Calculated properties

Task: estimate the HSEsol result for an ordered Cd0.8Hg0.2Se0.4Te0.6(0 1 0) slab (R3m) (t_film = 6.7 Å).
Answer: calculated minimum direct energy gap 1.981 eV

Q: What does r²SCAN+SOC give for a Ta11 W1(0 1 0) slab (Cmmm) (t_film = 20.8 Å) (remark: doubtful: it includes the strain energy of another functional's geometry)?
A: The specific surface energy is 2.60 J m⁻².